First-principles data

Na2NbNO6 [R32], at 10 GPa / HSE06@PBE / theoretical E$_{g}$ (direct): 3.578 eV